First-principles data

optB86b-vdW predicts that Na2Ti2As2O (I4/mmm) has a volume of 17.8 Å³/atom.